Computed values

Q: What does HSE give for a (110) slab of BiNa2Rb (Fm-3m, cubic) (t_film = 14.1 Å)?
A: The calculated VBM–CBM gap is 0.3 eV.

Q: What does GGA-PBEsol give for a (10-11) surface slab of Ni7Nb6 (roughly 8 Å in thickness, outermost Nb sites occupied by Ti)?
A: The calculated VBM–CBM gap is 0.0 eV.

Task: estimate the HSE result for Ru3FeBe4Si4 (Imm2, orthorhombic).
Answer: calculated VBM–CBM gap 0.8 eV

Task: estimate the r2SCAN+D3(BJ)+SOC result for a (10-10) slab of Au3RhCa4 (R-3m, rhombohedral) (t_film = 7.2 Å).
Answer: calculated VBM–CBM gap 0.0 eV

Q: What does HSE give for WAg2Se4 (I-42m, tetragonal)?
A: The calculated VBM–CBM gap is 1.7 eV.

Q: What does TASK give for NiHoGe2 (Cmcm, orthorhombic)?
A: The calculated VBM–CBM gap is 0.0 eV.

Task: estimate the optB88-vdW result for Au2Ni2Co2Mn2N (Fmmm, orthorhombic).
Answer: calculated VBM–CBM gap 0.0 eV

Q: What does HSE give for a (11-20) slab of ordered Mg0.2Cd0.6Zn0.2Te (R3m, rhombohedral) (t_film = 9.0 Å)?
A: The calculated VBM–CBM gap is 2.4 eV.

Q: What does PBEsol+DMFT give for a (110) slab of AlIrFeNb (F-43m, cubic) (t_film = 8.6 Å)?
A: The calculated VBM–CBM gap is 0.0 eV.

Q: What does HISS+SOC give for the (11-20) surface of RbLiGeF6 (P312) (10.4 Å film)?
A: The calculated VBM–CBM gap is 6.6 eV.

Task: estimate the HSEsol result for a (0001) slab of Co9NbTa2 (R-3m, rhombohedral) (t_film = 12.3 Å).
Answer: calculated VBM–CBM gap 0.0 eV

Task: estimate the r²SCAN result for a (101) slab of Ag5Sc4Mg (P4/mmm, tetragonal) (t_film = 9.8 Å).
Answer: calculated VBM–CBM gap 0.0 eV

Task: estimate the CAM-B3LYP result for AgK2Fr3P2 (R-3m, rhombohedral).
Answer: calculated VBM–CBM gap 3.8 eV

Q: What does HSE give for Ga2AgAsTe2 (I-4m2, tetragonal)?
A: The calculated VBM–CBM gap is 0.7 eV.

Task: estimate the HSE result for a (001) slab of AuScCaTe3 (P2_1/m, monoclinic) (t_film = 9.6 Å).
Answer: calculated VBM–CBM gap 1.1 eV

Task: estimate the r²SCAN result for Ni3PtCo (I4mm, tetragonal).
Answer: calculated VBM–CBM gap 0.0 eV